First-principles data

| crystal | symmetry | system | theory | remark | ionization potential (IP) [eV] |
|---|---|---|---|---|---|
| W2Mo3S6Se4 | Cm, no. 8 | ultrathin sheet, 2 layers thick | r²SCAN+D3(BJ) | - | 5.39 |
| K2HgGeSe4 | I-42m, no. 121 | (100) slab, 4.0-Å-thick slab | BLYP | - | 4.81 |
| HfS | I41md | (110) surface, 13.1 Å film | HLE16 | - | 3.45 |
| CuC3NH4I | - | neutral N-on-C antisite (next to 1 H) in a sheet, 40-atom cell | HSE | doubtful | 5.02 |
| Na2LiCoH6 | Fm-3m | (110) surface, 7.4 Å film | r²SCAN | - | 4.74 |
| ScCuSnS3 | Cmc21, no. 36 | (110) slab, 7.2-Å-thick slab | HSE | - | 5.54 |
| CuWO4 | P21/c, no. 14 | (001) slab, 5.3-Å-thick slab | N12 | not the ground state | 7.15 |
| LaBrI2 | - | ultrathin sheet | r²SCAN | - | 6.58 |
| Rb2TiCl4Br2 | I4/mmm, no. 139 | (100) slab, 10.7-Å-thick slab | DFT-LDA | - | 6.70 |
| Li4SrBi2 | R-3m | (11-20) surface, 11.9 Å film | r²SCAN+rVV10 | - | 4.08 |
| BaTlSb | P63mc, no. 186 | (10-10) slab, 16.7-Å-thick slab | rMS-RPBEl | - | 3.06 |
| BaCdBiF | - | slab model of the (100) surface, slab thickness of about 9 Å, indexed in the ordered cell, Bi atoms nearest the surface replaced with P | GGA-PBEsol | - | 2.52 |
| Pb4SSe2Te | P4/mmm | (110) surface, 15.4 Å film | HISS+SOC | - | 4.67 |
| half-Heusler TiIrAs | F-43m, no. 216 | (110) slab, 8.3-Å-thick slab | HISS+SOC | - | 4.52 |
| InAl4PAs4 | Cm | (010) surface, 4.0 Å film | r²SCAN | - | 5.88 |
| Ga2PAs | Pca21, no. 29 | (110) slab, 9.6-Å-thick slab | r²SCAN | - | 5.05 |
| Sc2S3 | - | Bi_S center (3-fold site) in a sheet, 1 in every 21 substituted | HSEsol | doubtful | 5.85 |
| SnGeTe2 | Cm | (010) surface, 4.3 Å film | HSE | - | 4.70 |
| K2CuVSe4 | Fddd | (100) surface, 4.2 Å film | r²SCAN | - | 4.16 |
| NaHS | R3m | (11-20) surface, 11.1 Å film | HSE | - | 6.10 |
| Pb3Se2Te | P-3m1, no. 164 | (11-20) slab, 6.6-Å-thick slab | r²SCAN+rVV10 | - | 4.48 |
| Mo2SeTe3 | Cm, no. 8 | ultrathin sheet, 3 layers thick | DFT-LDA | doubtful | 5.37 |
| Zn4SSe3 | Cm, no. 8 | (010) slab, 3.9-Å-thick slab | BEEF-vdW | - | 6.15 |
| FrLuS2 | - | slab model of the (11-20) surface, slab thickness of about 8 Å, indexed in the ordered cell, Fr atoms nearest the surface replaced with Rb | GGA-PBEsol | - | 4.39 |